r2SCAN gives Lu₂MgO₄ (space group Cmce, #64) a volume of 11.8 Å³/atom.